Simulation summary

r2SCAN run on tetragonal Na5Eu4Si4O16F (I-4, #82) finished: volume magnetization μ0M = 0.74 T
r2SCAN run on trigonal CsRbRuF6 (P312, #149) finished: volume magnetization μ0M = 0.11 T
r2SCAN+rVV10 run on orthorhombic La4GeBiN (Cmcm, #63) finished: volume magnetization μ0M = 0.075 T, spin polarisation at the Fermi level = 42 %
r2SCAN+U run on MgNi2Fe3Sb(PO4)6 (P1) finished: volume magnetization μ0M = 0.026 T
r2SCAN run on orthorhombic Ti6Mn5Ir (Immm, #71) finished: volume magnetization μ0M = 0.23 T, spin polarisation at the Fermi level = -76 %
r2SCAN+rVV10 run on rhombohedral YScSbSe (R3m, #160) finished: volume magnetization μ0M = 0.074 T, spin polarisation at the Fermi level = 18 %
r2SCAN+U run on monoclinic CaMn2SbO4 (C2/c, #15) finished: volume magnetization μ0M = 0.005 T, spin polarisation at the Fermi level = -3 %
r2SCAN run on Mn2FeAl3 (P4/mmm) finished: volume magnetization μ0M = 0.44 T, spin polarisation at the Fermi level = -8 %